Pca2_1 HfO2 (001) slab in vacuum (8 cation layers), polar c axis, 26 Å² surface cell with 2 H2O adsorbed per face and 1 H⁺ moved from the P+ face to the P− face / r²SCAN+rVV10 (remark: not checked against measurements) / mean cation Bader charge in cation layer 7 (counted from the polarization's positive face) 2.66 e / mean cation Bader charge in cation layer 8 (counted from the polarization's positive face) 2.67 e
Pca2_1 Hf0.5Zr0.5O2 (001) slab in vacuum (7 cation layers), bulk polarization along c, layer-by-layer Hf/Zr ordering, no adsorbates, face labels follow the as-cut polarization / r²SCAN+rVV10 (remark: not checked against measurements; the film left that phase as it relaxed, and what it became depends on the search) / mean cation Bader charge in cation layer 7 (counted from the polarization's positive face) 2.60 e
unsupported (011) nanosheet comprising 8 cationic layers of orthorhombic Pbcn-ZrO2, planes indexed using lattice constants 5.0, 5.6, 5.2 Å, after adsorption of 3 H2O on each face of the 38 Å² cell / r²SCAN+rVV10 (remark: not checked against measurements; the Pbcn crystal isn't quite a minimum; sensitive to the arrangement of H) / mean cation Bader charge in cation layer 7 (counted from the face with the higher vacuum level) 2.68 e / mean cation Bader charge in cation layer 8 (counted from the face with the higher vacuum level) 2.70 e